According to DFT (PBEsol), ZrNbGaC in P-6m2, no. 187 has a C33 of 257.8 GPa, a C44 of 117.2 GPa, a Poisson's ratio (Voigt–Reuss–Hill average) of 0.254, a polycrystalline P-wave velocity of 6.390 km/s, a transverse acoustic velocity v_T in polycrystalline form of 3.670 km/s and a Debye characteristic temperature from elastic data of 489.7 K.